Simulation summary

Crystal; Symmetry; Case; Functional; Remark; Result
Cu(C₄H₄N₂)(SCN); P2₁; conduction electrons; r²SCAN + SOC; "The undoped crystal's own electrons and holes change the coefficient by 10 μV/K or more up to 10¹⁸ per cm³ at 900 K, and the second set's often at heavier doping and lower temperature too. Those values hang on the gap, and on giving electrons and holes the same relaxation time. r2SCAN usually makes a gap too narrow. HSE06 gives these bands a gap of 2.49 eV; The electrons are so heavy that they may hop rather than move in bands, which the calculation assumes"; "maximum power factor per unit relaxation time (PF/τ) at 300 K 5.9 ×10¹⁰ W/(m K² s); maximum power factor per unit relaxation time (PF/τ) at 600 K 5.0 ×10¹⁰ W/(m K² s); maximum power factor per unit relaxation time (PF/τ) at 900 K 3.8 ×10¹⁰ W/(m K² s)"
SrSn₃Te₄; P4/mmm; conduction electrons; HSE06 + SOC; -; largest ratio of power factor to scattering time at 600 K with a thermopower of at least 100 μV/K in magnitude 53 ×10¹⁰ W/(m K² s)
n = 3 Ruddlesden-Popper Ca₄Ti₃O₁₀; -; free holes; HSE06; The holes are so heavy that they may hop rather than move in bands, which the calculation assumes; "maximum power factor per unit relaxation time (PF/τ) at 300 K 17 ×10¹⁰ W/(m K² s); maximum power factor per unit relaxation time (PF/τ) at 600 K 23 ×10¹⁰ W/(m K² s); maximum power factor per unit relaxation time (PF/τ) at 900 K 24 ×10¹⁰ W/(m K² s)"
BaGa₂Se₄; Cccm; conduction electrons; r²SCAN + SOC; -; largest ratio of power factor to scattering time at 900 K with a thermopower of at least 100 μV/K in magnitude 17 ×10¹⁰ W/(m K² s)